Simulation summary

Compound; Space group; System; Method; Remark; Substitution energy [eV]
calcium stannate; R-3, No. 148; Pd_Ca defect, 1/6 substitution; HSE; -; 6.5
ZrSiO4; I41/amd; As substituting for Si, 1 in 6; r²SCAN; -; 7.6
Ge2SiC; Pm, No. 6; Ga_Si defect (next to 3 C), 1/6 substitution; MACE-MPA-0 (machine-learned potential); -; 0.4
WPd3Cu2; P4/mmm, No. 123; Cr_W defect, 1/4 substitution; HSE; doubtful: it includes the strain energy of another functional's geometry; 0.0
Mn3FeP2; Pm, No. 6; Cr_Fe defect, 1/4 substitution; PET-OMat-S (machine-learned potential); -; 0.6
Sc6P2Te3S; P-1, No. 2; Se_P defect, 1/6 substitution; PET-OMAD-S (machine-learned potential); -; -0.1
Sc4IrPt2Zn; R-3m, No. 166; Mg_Sc defect (8-fold site), 1/16 substitution; r²SCAN; -; 0.6
RuAl2; Fddd, No. 70; O_Al defect, 1/16 substitution; GGA-PBEsol; -; 1.7
AgTaCl6; R-3, No. 148; Ni_Ag defect, 1/4 substitution; WC; doubtful: it includes the strain energy of another functional's geometry; 0.6
Na2MgC2O6; R-3, No. 148; Si_C defect, 1/8 substitution; PET-OMat-S (machine-learned potential); -; -2.0
D019 WCo3; P63/mmc; Sb substituting for Co, 1 in 18; r2SCAN+rVV10; doubtful: it includes the strain energy of another functional's geometry; 1.6
Ti2Pt2NiCuAl2; P-4m2, No. 115; Ga_Ni defect, 1/4 substitution; vdW-DF-cx; doubtful: it includes the strain energy of another functional's geometry; 0.6